[r2SCAN with spin–orbit coupling] RhSbS in P213, electrons (remark: The undoped crystal's own electrons and holes change the coefficient by 10 μV/K or more up to 10¹⁹ per cm³ at 900 K, and the second set's often at heavier doping and lower temperature too. Those values hang on the gap, and on giving electrons and holes the same relaxation time. r2SCAN usually makes a gap too narrow. HSE06 gives these bands a gap of 1.43 eV): S (600 K, doping 1e+18 cm⁻³) = -786 μV K⁻¹, S (600 K, doping 1e+19 cm⁻³) = -589 μV K⁻¹, S (600 K, doping 1e+20 cm⁻³) = -391 μV K⁻¹, S (600 K, doping 1e+21 cm⁻³) = -196 μV K⁻¹
[DFT-r2SCAN] CuYBaS₃ in No. 63: dE_g/dT due to thermal expansion at 300 K = 0.04 meV/K, thermal-expansion term of the zero-point band-gap renormalisation = 6 meV, band gap shift at 300 K due to zero-point and thermal lattice expansion = 15 meV
[r2SCAN+rVV10] ordered Bi₂Se₁.₅S₁.₅ in No. 26, at a temperature of 300 K: lattice thermal conductivity (k_L) = 0.99 W/(m·K), phonon thermal conductivity of the isotopically pure crystal = 0.99 W/(m·K), lattice thermal conductivity at a grain size of 100 nm = 0.81 W/(m·K), lattice contribution to the thermal diffusivity = 0.66 mm²/s, C_V/V = 1.50 MJ/(m³ K), heat-capacity-weighted phonon–phonon linewidth in per cent of frequency = 4.0
[r2SCAN+U with spin–orbit coupling] Mo₃Zn₂O₈ in No. 186, electrons as charge carriers (remark: The electrons are so heavy that they may hop rather than move in bands, which the calculation assumes): peak thermoelectric power factor per relaxation time at 300 K = 14 ×10¹⁰ W/(m K² s), peak thermoelectric power factor per relaxation time at 600 K = 11 ×10¹⁰ W/(m K² s), peak thermoelectric power factor per relaxation time at 900 K = 9.9 ×10¹⁰ W/(m K² s)
[DFT-r2SCAN] AgPN₂ in No. 122: static dielectric constant ε_0 = 11.2
[DFT-r2SCAN] AlZr₅Sb₃ in No. 193: Δa/a (%) per 1% ΔV/V = 0.34, percentage lattice strain Δc/c at 1% volume dilatation = 0.33
[r2SCAN+rVV10] ordered Mg₀.₇₅Zn₀.₂₅Te in No. 215, at a temperature of 300 K: lattice thermal conductivity (k_L) = 11 W/(m·K), phonon thermal conductivity of the isotopically pure crystal = 11 W/(m·K), lattice thermal conductivity at a grain size of 100 nm = 4.7 W/(m·K), lattice contribution to the thermal diffusivity = 9.0 mm²/s, C_V/V = 1.22 MJ/(m³ K), heat-capacity-weighted phonon–phonon linewidth in per cent of frequency = 0.99
[r2SCAN+U] NiTi₂O₁₀P₂ in No. 14 (remark: without LO-TO splitting): maximum zone-center phonon frequency (no LO-TO splitting) = 1147 cm^-1
[PBEsol on HSE06 bands with spin–orbit coupling] scheelite strontium tungsten oxide, mobile holes (h⁺) (remark: The power factor isn't converged with the carriers' mesh of wavevectors; At their thermal speed the carriers would travel less than 0.5 nm between collisions, so transport in bands, which the calculation assumes, doesn't hold): transport effective mass along the a axis at 300 K = 2.8 m_e, conductivity effective mass along the c axis at 300 K = 10 m_e
[DFT-r2SCAN] Sr2DySbO6 in P21/c: highest phonon frequency ω_max = 747 cm^-1, phonon band centre = 308 cm^-1, Debye temperature from the mean phonon frequency = 591 K, maximum phonon gap width Δω_max = 79 cm^-1, vibrational energy at 0 K = 57.3 meV per atom, specific isochoric heat capacity c_v at T = 298 K = 0.363 J/(g K)
[r2SCAN+U] Fe₂MnF₆ in No. 136: formation enthalpy = -2.67 eV atom⁻¹
[r2SCAN+rVV10 and r2SCAN] BeHgTe₂ in No. 26 (remark: signs depend on the cell's orientation): d15 = -3.3 pC/N, d24 = -4.5 pC/N, d31 = -0.6 pC/N, d32 = -0.8 pC/N, d33 = 0.3 pC/N
[r2SCAN+rVV10 and r2SCAN] SnBiBS₄ in No. 4 (remark: signs depend on the cell's orientation): d34 = -3.8 pC/N, d36 = -1.0 pC/N
[r2SCAN+rVV10] wurtzite gallium(III) antimonide, at a temperature of 600 K: lattice thermal conductivity (k_L) = 12 W/(m·K), phonon thermal conductivity of the isotopically pure crystal = 12 W/(m·K), lattice thermal conductivity at a grain size of 100 nm = 5.8 W/(m·K), lattice contribution to the thermal diffusivity = 8.4 mm²/s, C_V/V = 1.44 MJ/(m³ K), heat-capacity-weighted phonon–phonon linewidth in per cent of frequency = 1.3
[r2SCAN+rVV10] Ca₃Sr₂Sb₄ in No. 14: average on-site IFC (Sr) = 56 N/m, average on-site IFC (Ca) = 64 N/m, average on-site IFC (Sb) = 78 N/m
[r2SCAN with spin–orbit coupling] rhombohedral tetraaluminium tricarbide, mobile holes (h⁺): S (600 K, doping 1e+18 cm⁻³) = 736 μV K⁻¹, S (600 K, doping 1e+19 cm⁻³) = 538 μV K⁻¹, S (600 K, doping 1e+20 cm⁻³) = 340 μV K⁻¹, S (600 K, doping 1e+21 cm⁻³) = 144 μV K⁻¹